{"compound": "iron titanium bromide FeTiBr4", "space_group": "P2/m, No. 10", "method": "r2SCAN+U", "crystal density [g/cm³]": 4.19, "decomposition energy (negative if stable) [meV atom⁻¹]": 13}
{"compound": "tantalum sulfide Ta3S4", "space_group": "P6_3/mmc, No. 194", "method": "r2SCAN+rVV10", "E_form [eV atom⁻¹]": -1.12}
{"compound": "Ca4FeO5", "space_group": "I4/mmm", "method": "r2SCAN+U", "E_form [eV atom⁻¹]": -2.89}
{"compound": "EuInBS3", "space_group": "P-6, No. 174", "method": "r2SCAN+rVV10", "crystal density [g/cm³]": 4.40, "cohesive energy (E_coh) [eV atom⁻¹]": 4.44}